Calculated properties

Calculations on the aqueous conversion of [La(C4H3O6)(H2O)6] (tricapped trigonal prismatic, singlet, ligand bound by 1 alcohol O, 1 alcohol OH and 1 carboxyl O, protonated at coordinated alcohol O) to [La(C4H3O6)(H2O)5] (square antiprismatic, singlet, ligand bound by 1 alcohol O, 1 alcohol OH and 1 carboxyl O, protonated at coordinated alcohol O) (balanced by liquid water; ligand, in any protonation state: L-tartrate) with ωB97M-V/SMD//B3LYP-D4 with 12 explicit outer waters and a learned potential's vibrations (remark: not checked against measurements; unsure by about 10 kJ/mol) yield a standard Gibbs energy change at 25 °C of 11.0 kJ/mol.
Calculations on the aqueous conversion of [Hf(C6H5O3)(OH)(H2O)4]²⁺ (pentagonal bipyramidal, singlet, ligand bound by 1 carbonyl O and 1 phenolic O) to [Hf(C6H5O3)(OH)(H2O)5]²⁺ (dodecahedral, singlet, ligand bound by 1 carbonyl O and 1 phenolic O) (balanced by liquid water; ligand, in any protonation state: maltolate) with ωB97M-V/SMD//B3LYP-D4 with 12 explicit outer waters and a learned potential's vibrations (remark: not checked against measurements; unsure by about 10 kJ/mol) yield a standard Gibbs energy change at 25 °C of 19.0 kJ/mol.
Calculations on the aqueous conversion of [Co(C4H5O6)(H2O)4]²⁺ (octahedral, singlet, ligand bound by 1 alcohol OH and 1 carboxyl O, protonated at alcohol O, carboxyl O and coordinated alcohol O) to [Co(C4H5O6)(H2O)5]²⁺ (octahedral, singlet, ligand bound by 1 carboxyl O, protonated at alcohol O ×2 and carboxyl O) (balanced by liquid water; ligand, in any protonation state: L-tartrate) with r²SCAN-D4/SMD//B3LYP-D4 with no outer waters (remark: not checked against measurements) yield a standard Gibbs energy change at 25 °C of 13.7 kJ/mol.
With ωB97M-V/SMD//B3LYP-D4 with no outer waters, we obtain for the aqueous conversion of [LaF2(OH)(H2O)5] (distorted square antiprismatic, singlet) to [LaF2(OH)(H2O)2] (trigonal bipyramidal, singlet) (balanced with H2O(l)) (remark: not checked against measurements) a standard Gibbs energy change at 25 °C of -24.8 kJ/mol.
Calculations on the aqueous conversion of [Ga(CH2N5)(CH3N5)(OH)2(H2O)] (trigonal bipyramidal, singlet, ligand bound by 2 ring N, protonated at ring N) to [Ga(CH2N5)(CH3N5)(OH)2] (tetrahedral, singlet, ligand bound by 2 ring N, protonated at ring N) (balanced by liquid water; ligand, in any protonation state: 5-aminotetrazolate) with ωB97M-V/SMD//B3LYP-D4 with no outer waters (remark: not checked against measurements) yield a standard Gibbs energy change at 25 °C of -7.1 kJ/mol.
Calculations on the aqueous conversion of [Zr(C3H6NO3)(OH)3(H2O)] (distorted octahedral, singlet, ligand bound by 1 amine N and 1 carboxyl O, protonated at alcohol O) to [Zr(C3H6NO3)(OH)3] (octahedral, singlet, ligand bound by 1 alcohol OH, 1 amine N and 1 carboxyl O, protonated at coordinated alcohol O) (balanced by liquid water; ligand, in any protonation state: L-serinate) with r²SCAN-D4/SMD//B3LYP-D4 with no outer waters (remark: not checked against measurements) yield a standard Gibbs energy change at 25 °C of -0.1 kJ/mol.
Calculations on the aqueous conversion of [Pd(C3H2O4)2]²⁻ (square planar, singlet, ligand bound by 4 carboxyl O) to [Pd(C3H2O4)2(H2O)]²⁻ (square planar, singlet, ligand bound by 3 carboxyl O) (balanced by liquid water; ligand, in any protonation state: malonate) with LC-ωPBE-D3(BJ)/SMD//B3LYP-D4 with no outer waters (remark: not checked against measurements) yield a standard Gibbs energy change at 25 °C of 34.6 kJ/mol.
With LC-ωPBE-D3(BJ)/SMD//B3LYP-D4 with no outer waters, we obtain for the aqueous conversion of [VO(SO4)(H2O)4] (distorted octahedral, doublet, ligand bound by 1 sulfuryl O) to [VO(SO4)(H2O)2] (square pyramidal, doublet, ligand bound by 2 sulfuryl O) (balanced by liquid water; ligand, in any protonation state: sulfate) (remark: not checked against measurements) a standard Gibbs energy change at 25 °C of -3.8 kJ/mol.
With ωB97M-V/SMD//B3LYP-D4 with no outer waters, we obtain for the aqueous conversion of [RuO(SO4)(H2O)4] (octahedral, triplet, ligand bound by 1 sulfuryl O) to [RuO(SO4)(H2O)3] (octahedral, triplet, ligand bound by 2 sulfuryl O) (balanced by liquid water; ligand, in any protonation state: sulfate) (remark: not checked against measurements) a standard Gibbs energy change at 25 °C of 9.6 kJ/mol.
With PBE0-D3(BJ)/SMD//B3LYP-D4 with no outer waters, we obtain for the aqueous conversion of [Cu(C2H6O2)(H2O)2]⁺ (distorted T-shaped, singlet, ligand bound by 1 alcohol OH, protonated at alcohol O and coordinated alcohol O) to [Cu(C2H6O2)(H2O)]⁺ (T-shaped, singlet, ligand bound by 2 alcohol OH, protonated at coordinated alcohol O ×2) (balanced by liquid water; ligand, in any protonation state: ethylene glycol) (remark: not checked against measurements) a standard Gibbs energy change at 25 °C of -2.9 kJ/mol.
With LC-ωPBE-D3(BJ)/SMD//B3LYP-D4 with no outer waters, we obtain for the aqueous conversion of [Co(H2PO4)2(H2O)4]⁺ (octahedral, singlet, ligand bound by 2 phosphoryl O, protonated at phosphoryl O ×4) to [Co(H2PO4)(H3PO4)(OH)(H2O)2]⁺ (trigonal bipyramidal, quintet, ligand bound by 2 phosphoryl O, protonated at phosphoryl O ×5) (balanced by liquid water; ligand, in any protonation state: phosphate) (remark: not checked against measurements) a standard Gibbs energy change at 25 °C of 38.9 kJ/mol.
With r²SCAN-D4/SMD//B3LYP-D4 with no outer waters, we obtain for the aqueous conversion of [Ga(C5H7NO4)(H2O)3]⁺ (octahedral, singlet, ligand bound by 1 amine N and 2 carboxyl O) to [Ga(C5H8NO4)(OH)(H2O)2]⁺ (octahedral, singlet, ligand bound by 1 amine N and 2 carboxyl O, protonated at carboxyl O) (balanced by liquid water; ligand, in any protonation state: L-glutamate) (remark: not checked against measurements) a standard Gibbs energy change at 25 °C of 4.7 kJ/mol.